DFT results

Task: estimate the rev-vdW-DF2 result for Lu incorporated on the Y sublattice (Lu<sub>Y</sub>) (next to 6 Zn) in Y-Zn-Sn compound YZnSn in P6<sub>3</sub>/mmc (1 out of 12) (remark: doubtful: it includes the strain energy of another functional's geometry).
Answer: substitution energy 0.44 eV

Task: estimate the r2SCAN+SOC result for Zn substituting for Si (next to 3 Co, 5 Sc and 1 Si) in Sc3Co2Si3 in Cmcm (1 in 18) (remark: doubtful: it includes the strain energy of another functional's geometry).
Answer: substitution energy 1.50 eV

Q: What does SevenNet-0 (machine-learned potential) give for a boron-for-copper substitution in La2Cu2O5 in Pbam (1 in 8)?
A: The substitution energy is -3.67 eV.

Task: estimate the SCAN+rVV10 result for Te substituting for V in alpha-Cu3V2O8 in P-1 (1 in 4) (remark: doubtful: it includes the strain energy of another functional's geometry).
Answer: substitution energy 6.56 eV